We ran PET-OMat-S (machine-learned potential) on Ga3In3PAs5 (Pmm2) (+0.75% uniaxial strain along [001]) and found that its V/N is 26.2 Å³/atom.